Computed values

Ti(HBr)(NH)Br3* → Ti(NH)Br3* + HBr* on N/Ti-terminated TiN(100); harmonic transition-state theory on optB88-vdW//rev-vdW-DF2 (remark: the same calculation in rev-vdW-DF2 missed its lab check on barriers; freeing the products takes more than this barrier; a reactant or product has no intact minimum); log10 of the forward rate constant in s⁻¹ (200 °C) 11.1; log10 of the forward rate constant in s⁻¹ (300 °C) 11.2; log10 of the forward rate constant in s⁻¹ (400 °C) 11.4
adsorbed Nb(CH3)2 + adsorbed H → adsorbed Nb(CH3) + adsorbed CH4 on Si-terminated NbSi2(10-12); harmonic transition-state theory on rev-vdW-DF2 (remark: this method missed its lab check on barriers; a bond is so stretched that an adsorbate may be little more than its pieces; the surface itself rearranges; the saddle is only one stage's, and another may be higher; the path may not begin at the reactant's pose; DFT didn't follow the whole path); log10 of the forward rate constant in s⁻¹ (200 °C, per site at unit coverages) 4.2; log10 of the forward rate constant in s⁻¹ (300 °C, per site at unit coverages) 5.8; log10 of the forward rate constant in s⁻¹ (400 °C, per site at unit coverages) 6.9
dissociation of adsorbed SiCH3 into adsorbed CH3 and Si on Co/Si-terminated CoSi(100); harmonic transition-state theory on optB88-vdW//rev-vdW-DF2 (remark: the same calculation in rev-vdW-DF2 missed its lab check on barriers); log10 of the forward rate constant in s⁻¹ (200 °C) 3.6; log10 of the forward rate constant in s⁻¹ (300 °C) 5.2; log10 of the forward rate constant in s⁻¹ (400 °C) 6.3; log10 of the backward rate constant in s⁻¹ (300 °C, per site at unit coverages) 7.3
elementary step BH3* + Cl* → BH2* + HCl* on Cu(111); harmonic transition-state theory on rev-vdW-DF2 (remark: this method missed its lab check on barriers); log10 of the forward rate constant in s⁻¹ (200 °C, per site at unit coverages) -2.6; log10 of the forward rate constant in s⁻¹ (300 °C, per site at unit coverages) 0.3; log10 of the forward rate constant in s⁻¹ (400 °C, per site at unit coverages) 2.3; log10 of the backward rate constant in s⁻¹ (300 °C, per site at unit coverages) 11.3
the reaction cyclo[C(CH2CH3)CH2CH2CH2CH2CH]* → cyclo[C(CH2CH3)CH2CH2CH2CHCH]* + H* on Ru(0001); harmonic transition-state theory on r2SCAN+rVV10//rev-vdW-DF2 (remark: the same calculation in rev-vdW-DF2 missed its lab check on barriers); log10 of the forward rate constant in s⁻¹ (200 °C) 12.7; log10 of the forward rate constant in s⁻¹ (300 °C) 12.8; log10 of the forward rate constant in s⁻¹ (400 °C) 12.8; log10 of the backward rate constant in s⁻¹ (300 °C, per site at unit coverages) 6.0; log10 of the reaction probability per collision from the gas (300 °C) 0.0
the reaction Al(CH3)2Br* → Al(CH3)Br* + CH3* on Al/Sc-terminated Al3Sc(111); harmonic transition-state theory on r2SCAN+rVV10//rev-vdW-DF2 (remark: the same calculation in rev-vdW-DF2 missed its lab check on barriers); log10 of the forward rate constant in s⁻¹ (200 °C) 8.3; log10 of the forward rate constant in s⁻¹ (300 °C) 9.0; log10 of the forward rate constant in s⁻¹ (400 °C) 9.4; log10 of the backward rate constant in s⁻¹ (300 °C, per site at unit coverages) 7.2; log10 of the reaction probability per collision from the gas (300 °C) 0.0
reaction Ti(CH3CH(CH3)O)2* → Ti(CH3CH(CH3)O)(CH3C(CH3)O)* + H* on Si-terminated C54-TiSi2(111); harmonic transition-state theory on optB88-vdW//rev-vdW-DF2 (remark: the same calculation in rev-vdW-DF2 missed its lab check on barriers; the barrier may be too low, as DFT didn't follow the whole path); log10 of the forward rate constant in s⁻¹ (200 °C) 1.6; log10 of the forward rate constant in s⁻¹ (300 °C) 3.7; log10 of the forward rate constant in s⁻¹ (400 °C) 5.1; log10 of the backward rate constant in s⁻¹ (300 °C, per site at unit coverages) 6.4
the reaction W(Cp)* + H* → W* + CpH* on W(110); harmonic transition-state theory on rev-vdW-DF2 (remark: this method missed its lab check on barriers; the saddle is only one stage's, and another may be higher; DFT didn't follow the whole path); log10 of the forward rate constant in s⁻¹ (200 °C, per site at unit coverages) -4.1; log10 of the forward rate constant in s⁻¹ (300 °C, per site at unit coverages) -1.3; log10 of the forward rate constant in s⁻¹ (400 °C, per site at unit coverages) 0.6; log10 of the backward rate constant in s⁻¹ (300 °C, per site at unit coverages) 4.9
Si3H8* -> SiH3SiH2SiH2* + H* on δ-Ni2Si(100) with Ni termination, in the b < a < c setting; harmonic transition-state theory on rev-vdW-DF2 (remark: this method missed its lab check on barriers; an adsorbate has partly split; the barrier may be too low, as DFT didn't follow the whole path; it probably has a faster way to split); log10 of the forward rate constant in s⁻¹ (200 °C) 13.0; log10 of the forward rate constant in s⁻¹ (300 °C) 13.1; log10 of the forward rate constant in s⁻¹ (400 °C) 13.1; log10 of the backward rate constant in s⁻¹ (300 °C, per site at unit coverages) 7.3
the reaction IrO2* → IrO* + O* on Ir(111); harmonic transition-state theory on optB88-vdW//rev-vdW-DF2 (remark: the same calculation in rev-vdW-DF2 missed its lab check on barriers); log10 of the forward rate constant in s⁻¹ (200 °C) 6.0; log10 of the forward rate constant in s⁻¹ (300 °C) 7.2; log10 of the forward rate constant in s⁻¹ (400 °C) 8.0; log10 of the backward rate constant in s⁻¹ (300 °C, per site at unit coverages) 4.1
breakup of surface-bound CH2C into adsorbed CH2 and a C adatom on the ruthenium/silicon-terminated (110) face of RuSi with the CsCl crystal structure; harmonic transition-state theory on rev-vdW-DF2 (remark: this method missed its lab check on barriers); log10 of the forward rate constant in s⁻¹ (200 °C) -9.9; log10 of the forward rate constant in s⁻¹ (300 °C) -5.9; log10 of the forward rate constant in s⁻¹ (400 °C) -3.1; log10 of the backward rate constant in s⁻¹ (300 °C, per site at unit coverages) 4.5
CH3CHCH2(ads) → CH2CHCH2(ads) + H(ads) on the Rh(211) surface; harmonic transition-state theory on rev-vdW-DF2 (remark: this method missed its lab check on barriers); log10 of the forward rate constant in s⁻¹ (200 °C) 12.0; log10 of the forward rate constant in s⁻¹ (300 °C) 12.1; log10 of the forward rate constant in s⁻¹ (400 °C) 12.2; log10 of the backward rate constant in s⁻¹ (300 °C, per site at unit coverages) 7.1; log10 of the reaction probability per collision from the gas (300 °C) 0.0